| crystal | system | functional | remark | result |
|---|---|---|---|---|
| As on Ga's site near the interface of HfO2 on GaAs(110) | 1.1 Å into the GaAs from interface 2, the lower (110) face of GaAs against HfO2, at a site bonded to 3 As + 1 O | HISS | one site in one model; one charge is only metastable; the same calculation in HSE06 missed its lab check | E(+1/0) − EV, with EV of GaAs -0.02 eV |
| As dangling bond (backed by two Ga and one As) with added OH near the interface of Al2O3 on As-terminated GaAs(001) | 1.2 Å deep in GaAs, measured from interface 2, its As-terminated (001) bottom face adjoining Al2O3 | HISS | one site in one model; a lower structure may be missing; the passivant also bonds to other atoms; the passivant doesn't stay bonded at the defect; the defect moves or rebonds away from this site; its depth differs with its charge; the same calculation in HSE06 missed its lab check | E(0/-2) − EV, with EV of GaAs 0.26 eV |